DFT results

Q: What does DFT-LDA give for CO$_2$ in P3$_2$21 (9 GPa)?
A: The H − H(P6222) is -226.1 meV per atom.

Task: estimate the LAK result for Mg2Ni in C2/m (at 20 GPa) (remark: doubtful: it includes the strain energy of another functional's geometry).
Answer: H − H(P6222) 484.3 meV per atom

Task: estimate the GGA-PBE result for SiO$_2$ in P4$_1$2$_1$2 (5 GPa).
Answer: H − H(P6222) -12.42 meV per atom

Task: estimate the PBE+D3(BJ) result for rutile SnO2 in P42/mnm (at 6 GPa) (remark: doubtful: it includes the strain energy of another functional's geometry).
Answer: H − H(P6222) -817.3 meV per atom